- monoclinic In2SSe2 [Cm, monoclinic]: RS-DDH calculated band gap 1.65 eV
- tetragonal Cu3Mg2W [P4/mmm, tetragonal]: DFT (PBEsol) bulk modulus 116 GPa
- orthorhombic Ba2BiKO5 [Immm, orthorhombic], -2% (010) biaxial strain: r²SCAN+D3(BJ) mean electronic relative permittivity 3.896, long-wavelength refractive index (mean over directions) 1.974
- rhombohedral Cl6NaRh [R-3, rhombohedral]: DFT (PBEsol) (remark: without LO-TO splitting) top optical phonon 338 cm⁻¹
- rhombohedral InS2Sc [R-3m, rhombohedral]: MS2 (remark: doubtful: it includes the strain energy of another functional's geometry) energy of formation -1.41 eV per atom
- Pt2B [Pnnm]: HISS density of states within about 0.2 eV of the Fermi level 0.166 states/eV per atom
- palmierite-type barium orthovanadate, -0.75% uniaxial deformation along [1-100]: PBE0 calculated smallest direct gap 6.330 eV [measured: unstrained Ba3V2O8 (rhombohedral, R-3m): optical gap 4.0 eV (fundamental absorption boundary, optical absorption)]
- Hf2CoN [Cmcm], -2.4% uniaxial strain along [010]: HSE06 hybrid DFT calculated band gap 0.00 eV
- tetragonal Ca3S4Sr [P4/mmm, tetragonal]: DD-r²SCANH calculated smallest direct gap 4.184 eV
- BaSr3Mg2P4 [Cm]: HSE06 hybrid DFT calculated smallest direct gap 2.070 eV
- monoclinic GeSbTe3 [P21/m, monoclinic]: DFT-LDA lowest optical phonon at the zone centre (negative if imaginary) 42.11 cm⁻¹
- trigonal Ag3AuInSn [P3m1, trigonal]: N12 energy of formation -0.04 eV per atom
- W3Mo3Ru2 [P-4m2]: HSE06 hybrid DFT (remark: without LO-TO splitting) top optical phonon 271 cm⁻¹
- In2Ga4N4SbAs [C2]: BEEF-vdW (remark: doubtful: the cell and its end members may not have kept one structure) energy of mixing from InGa2N2As and InGa2N2Sb in the Imm2 structure -1.093 meV/atom
- Nb8Ta3W [C2/m]: DFT (PBEsol) bulk modulus 198 GPa
- rhombohedral Cd4HgSSe4 [R3m, rhombohedral], +1.6% (0001) biaxial strain: DD-r²SCANH calculated smallest direct gap 1.122 eV
- SrScPt2Zn [I-4m2]: r²SCAN+SOC volume 21.1 Å³ per atom
- monoclinic Cd2CuInSe4 [Cm, monoclinic]: r2SCAN meta-GGA lattice constant a 15.67 Å, lattice constant b 4.220 Å, lattice constant c 7.290 Å, density 5.596 g/cm³, mean distance to the nearest neighbour 2.529 Å, β of the conventional cell 117.7 °
- Ag2ZnSnS4 [I-42m], +1.5% biaxial strain in the (001) plane, other dimensions held: WC (remark: without LO-TO splitting) top optical phonon 317 cm⁻¹
- monoclinic AsAuS2 [Pm, monoclinic], same cell size and shape as AuPS2: SevenNet-l3i5+D3(BJ) (machine-learned potential) (remark: doubtful: it relaxed to a cell whose proportions differ from the given one's by over 8%; without LO-TO splitting) top optical phonon 450 cm⁻¹
- rhombohedral BiLu2O6Sb [R3, rhombohedral], +0.5% (0001) biaxial strain: WC calculated band gap 2.83 eV
- GaAlB2N4 [R3m], -1% biaxial strain in the (0001) plane: r2SCAN meta-GGA energy relative to the unstrained cell 3.351 meV/atom, mean in-plane stress, positive in tension -6.010 GPa
- monoclinic Ge3Si4Sn [Cm, monoclinic]: GFN1-xTB (tight binding) (remark: without LO-TO splitting) top optical phonon 484 cm⁻¹
- 2H-tantalum disulphide, +1.5% (0001) biaxial strain: rev-vdW-DF2 lowest optical phonon at the zone centre (negative if imaginary) 28.34 cm⁻¹